Simulation summary

rhombohedral Os4Si3Ge (space group R3, #146) | r²SCAN | cell volume per atom: 13.8 Å3/atom
cubic AlCuAuZr (space group F-43m, #216) | SOGGA11 | frequency of the lowest Γ-point optical mode (negative values denote imaginary frequencies): 91.56 1/cm
hexagonal lanthanum oxide (space group P-3m1, #164), strained +3.6% in shear between [0001] and [11-20] | PBEsol+D3 | strain energy: 4.799 meV atom⁻¹ | shear stress σs: 2.725 GPa
tetragonal Sn4AuCo (space group P4/mmm, #123) | r²SCAN | frequency of the lowest Γ-point optical mode (negative values denote imaginary frequencies): 61.75 1/cm
tetragonal AgTa2 (space group I4/mmm, #139) | BEEF-vdW (remark: without LO-TO splitting) | highest optical phonon frequency at Γ: 172 1/cm
tetragonal IrMo7 (space group I4/mmm, #139) | GGA-PBEsol (remark: without LO-TO splitting) | highest optical phonon frequency at Γ: 257 1/cm
cubic ZnAgRuV (space group F-43m, #216) | WC | net magnetization: 0.25 μB per atom
fluorite CdF2 (space group Fm-3m) | GGA-PBEsol | unit-cell parameter a: 5.393 Å | mass density: 6.369 g/cm3 | average nearest-neighbor distance ⟨dNN⟩: 2.335 Å [observed: a = 5.388 Å (cubic), density 6.386 g/cm³ (fluorite, 295 K, X-ray)]
orthorhombic Cu2V (space group Cmcm, #63) | GGA-PBEsol | unit-cell parameter a: 7.573 Å | cell parameter along the b axis: 4.522 Å | lattice constant c: 4.177 Å | mass density: 8.267 g/cm3 | average nearest-neighbor distance ⟨dNN⟩: 2.499 Å
monoclinic GaInSTe2 (space group Cc, #9) | HSE | computed smallest direct gap: 2.148 eV
trigonal Ga2B4As3Sb3 (space group P3m1, #156) | GGA-PBEsol | frequency of the lowest Γ-point optical mode (negative values denote imaginary frequencies): 46.77 1/cm
tetragonal AgSrSi3 (space group I4mm, #107), in the SrAgGe3 lattice | r²SCAN | computed electronic band gap: 0.00 eV
tetragonal PbMg2SiSb4 (space group I-4, #82), (001) plane strained biaxially by +1.6% | r²SCAN (remark: without LO-TO splitting) | highest optical phonon frequency at Γ: 325 1/cm
Lu2RuNi3 (space group R-3m) | PBEsol+SOC | average DOS within approximately ±0.2 eV of the Fermi level: 0.957 states/eV per atom
orthorhombic PtAl3Mo4 (space group Cmm2, #35) | DFT-LDA (remark: doubtful: it includes the strain energy of another functional's geometry) | ΔEf: -0.23 eV per atom
tetragonal Ni4Pd3Co (space group P4/mmm, #123) | PBEsol+SOC | average DOS within approximately ±0.2 eV of the Fermi level: 1.441 states/eV per atom | largest on-site spin moment: 1.788 μ_B | max. abs. orbital moment on a single atom: 0.080 μ_B
tetragonal ZnAuPd (space group I4mm, #107), (001) plane strained biaxially by +1.5% | HSE (remark: without LO-TO splitting) | highest optical phonon frequency at Γ: 176 1/cm
TiCuZnAl (space group Pmmm), on the lattice of TiAuZnAl | r²SCAN | frequency of the lowest Γ-point optical mode (negative values denote imaginary frequencies): 107.7 1/cm
Sr3Al2As4 (space group C2/c), +0.75% biaxial strain in the (100) plane | GGA-PBEsol | cell volume per atom: 26.6 Å3/atom
cubic Cu4InEr (space group F-43m, #216), in the ErAuCu4 lattice | r²SCAN | net magnetization: 0.50 μB per atom
tetragonal Cu2Ni (space group I4/mmm, #139), [110] axis strained uniaxially by -1.6% | HSE | frequency of the lowest Γ-point optical mode (negative values denote imaginary frequencies): 142.7 1/cm
orthorhombic Sn3CdO4 (space group Pmm2, #25), in the MgSn3O4 lattice | r2SCAN+rVV10 (remark: without LO-TO splitting) | highest optical phonon frequency at Γ: 525 1/cm
cubic HgLiRbTe (space group F-43m, #216) | HSE | mass density: 5.343 g/cm3 | average nearest-neighbor distance ⟨dNN⟩: 3.489 Å | unit-cell parameter a: 8.056 Å | average distance from the Li site to its 8 nearest neighbors: 3.489 Å
cubic Al4TiHf (space group F-43m, #216) | DFT-LDA | cell volume per atom: 15.9 Å3/atom